First-principles data

pristine TiN(100), reaction [C6H6N]* + Ru(cymene)(chd) → [C6H6N]Ru(cymene)* + chd (Ru(cymene)(chd) = (1,3-cyclohexadiene)(p-cymene)ruthenium) at a full inhibitor layer of aniline (bound by aniline → C6H6N* + ½ H2; 4.5 per nm²), less one molecule per cell,, 1.78 nm² cell, gas at 10 Pa by transition-state theory on optB88-vdW//r2SCAN+rVV10 (remark: not checked against measurements; a spectator ligand has slipped on or left its metal; an unconfirmed saddle; with estimated vibrations) => log10 of the probability of reaction per gas-surface collision at 250 °C -21.1